Calculated properties

crystal, functional, segregation energy from the bulk [eV], shift of the electron barrier [eV]
"sulfur in place of germanium at site 10, coordinated to 8 Ti and 1 Si, inside the amorphous Ti0.62(Si,Ge)0.38 layer contacting the Si0.5Ge0.5 substrate (sample 1)", HSE06 with spin–orbit coupling, -3.40, 0.0126